Computed values

With DD-RSH-CAM, we obtain for Ge on In's site in InAlP2 [P-4m2] (remark: a lower state may be missing; a charge may not be stable; a further charge may be stable; this method missed its lab check) a lowest value of q among the stable charge states of -1 e. With r2SCAN with HSE06 band edges, we obtain for the point defect Au(i) in α-quartz germanium dioxide [P3_121] (remark: a lower state may be missing) a lowest value of q among the stable charge states of -1 e.